DFT results

Pb$_3$Si (Pmma) by BLYP => heat of formation 0.2 eV per atom
Rb$_2$In$_2$PbSn (P4mm) by hybrid DFT (HSE06) => heat of formation -0.2 eV per atom
In4AsSb3 (Pmm2) by PET-OMat-S (machine-learned potential) => heat of formation -0.1 eV per atom
Mg$_3$PI$_3$ (Pm) by vdW-DF2 => heat of formation -1.2 eV per atom